DFT results

r²SCAN gives the (110) surface of LiScIrSb (space group F-43m) (9.0 Å film) an average nearest-neighbor distance ⟨d$_{NN}$⟩ of 2.659 Å, a film thickness t from the outermost nuclear positions of 9.825 Å and a minimum distance between any two atoms of 2.555 Å.
r²SCAN predicts that Hg$_{2}$Zn$_{3}$Se$_{3}$Te$_{2}$ (11$\bar{2}$0) (space group R3m) (d$_{slab}$ = 4.2 Å) has an average nearest-neighbor distance ⟨d$_{NN}$⟩ of 2.488 Å, a film thickness t from the outermost nuclear positions of 3.189 Å and a minimum distance between any two atoms of 2.371 Å.
r²SCAN gives MgTi$_{5}$ (11$\bar{2}$0) (space group P$\bar{6}$m2) (d$_{slab}$ = 7.3 Å) an average nearest-neighbor distance ⟨d$_{NN}$⟩ of 2.764 Å, a film thickness t from the outermost nuclear positions of 6.443 Å and a minimum distance between any two atoms of 2.684 Å.
r²SCAN gives a 2D form of HfTaS2TeSe an average nearest-neighbor distance ⟨d$_{NN}$⟩ of 2.565 Å, a thickness t measured between outermost atomic centres of 3.824 Å, a length of lattice vector a of 7.216 Å, a b of 12.53 Å, an avg. distance from Se to its 3 NNs of 2.633 Å and an avg. distance from Te to its 3 NNs of 2.830 Å.
PBEsol gives a film with its surfaces parallel to the (010) planes of BaRh$_{2}$In$_{5}$ (thickness ≈ 8 Å, indices referred to the ordered cell, Mg substituted for the outermost In) an average nearest-neighbor distance ⟨d$_{NN}$⟩ of 2.739 Å, a thickness t measured between outermost atomic centres of 6.673 Å and a substituent–host NN distance in the slab of 2.634 Å.
PBEsol gives a film with its surfaces parallel to the (001) planes of ordered Sc$_{0.5}$Al$_{0.5}$N (film thickness ~8 Å, {100}-oriented with respect to the parent cubic axes, Y in place of the outermost Sc) an average nearest-neighbor distance ⟨d$_{NN}$⟩ of 2.018 Å, a thickness t measured between outermost atomic centres of 6.515 Å and a substituent–host NN distance in the slab of 2.183 Å.
HSE06 gives ordered PbSe$_{0.5}$Te$_{0.5}$ (110) (space group P2/m) (d$_{slab}$ = 7.7 Å) an average nearest-neighbor distance ⟨d$_{NN}$⟩ of 2.880 Å, a film thickness t from the outermost nuclear positions of 7.089 Å and a minimum distance between any two atoms of 2.784 Å.
r²SCAN gives Sc$_{8}$InS$_{4}$ (101) (space group I4/m) (d$_{slab}$ = 10.3 Å) an average nearest-neighbor distance ⟨d$_{NN}$⟩ of 2.532 Å, a film thickness t from the outermost nuclear positions of 9.565 Å and a minimum distance between any two atoms of 2.457 Å.
HSE06 predicts that ordered Hg$_{0.5}$Zn$_{0.5}$S (010) (space group Pmn2$_{1}$) (d$_{slab}$ = 8.0 Å) has an average nearest-neighbor distance ⟨d$_{NN}$⟩ of 2.375 Å, a film thickness t from the outermost nuclear positions of 6.165 Å and a minimum distance between any two atoms of 2.316 Å.
r²SCAN predicts that the (11-20) surface of KRhF6 (space group R-3m) (3.8 Å film) has an average nearest-neighbor distance ⟨d$_{NN}$⟩ of 1.977 Å, a film thickness t from the outermost nuclear positions of 2.630 Å and a minimum distance between any two atoms of 1.864 Å.
r²SCAN predicts that Hf$_{2}$CoSi$_{2}$ (010) (space group C2/m) (d$_{slab}$ = 5.8 Å) has an average nearest-neighbor distance ⟨d$_{NN}$⟩ of 2.414 Å, a film thickness t from the outermost nuclear positions of 4.128 Å and a minimum distance between any two atoms of 2.127 Å.
r²SCAN gives Co$_{2}$PdNi (11$\bar{2}$0) (space group P$\bar{6}$m2) (d$_{slab}$ = 5.1 Å) an average nearest-neighbor distance ⟨d$_{NN}$⟩ of 2.411 Å, a film thickness t from the outermost nuclear positions of 4.252 Å and a minimum distance between any two atoms of 2.337 Å.
PBEsol predicts that the (100) surface of DyCu2Si2 (space group I4/mmm) (7.8 Å film) has an average nearest-neighbor distance ⟨d$_{NN}$⟩ of 2.456 Å, a film thickness t from the outermost nuclear positions of 6.135 Å and a minimum distance between any two atoms of 2.310 Å.
r²SCAN predicts that Ca$_{4}$Ag$_{2}$Ga (0001) (space group R$\bar{3}$m) (d$_{slab}$ = 8.3 Å) has an average nearest-neighbor distance ⟨d$_{NN}$⟩ of 3.086 Å, a film thickness t from the outermost nuclear positions of 6.261 Å and a minimum distance between any two atoms of 3.053 Å.
PBEsol predicts that U$_{2}$Ni$_{2}$Sn (100) (space group P4/mbm) (d$_{slab}$ = 13.3 Å) has an average nearest-neighbor distance ⟨d$_{NN}$⟩ of 2.570 Å, a film thickness t from the outermost nuclear positions of 11.35 Å and a minimum distance between any two atoms of 2.498 Å.
r²SCAN predicts that the (100) surface of RuAl2 (space group Fddd) (10.6 Å film) has an average nearest-neighbor distance ⟨d$_{NN}$⟩ of 2.499 Å, a film thickness t from the outermost nuclear positions of 9.477 Å and a minimum distance between any two atoms of 2.427 Å.